Q: What does rev-vdW-DF2 give for Al(CH3)3* on Ru(10-15) bearing 2.4 pre-adsorbed N,N′-dimethylacetamidinate (Me-amd) ligands per nm² (1.69 nm² cell, Me-amd: N,N'-dimethylacetamidinate) (remark: an adsorbed state may be short-lived; it may split as it lands)?
A: The shortest bond from adsorbate Al to surface Ru is 2.50 Å, the shortest bond from adsorbate C to surface Ru is 2.22 Å and the longest Al-C bond length within the adsorbate is 2.28 Å.

Task: estimate the rev-vdW-DF2 result for Al(C2H5)3Cl adsorbed on the Al/Ru-terminated RuAl(110) surface (remark: a bond is so stretched that an adsorbate may be little more than its pieces; some starts fell apart, so it may be short-lived).
Answer: shortest bond from adsorbate Al to surface Ru 2.59 Å, shortest bond from adsorbate Al to surface Al 2.95 Å, shortest bond from adsorbate C to surface Ru 2.25 Å, shortest bond from adsorbate H to surface Ru 1.84 Å, shortest bond from adsorbate Cl to surface Ru 2.47 Å and shortest bond from adsorbate Cl to surface Al 2.69 Å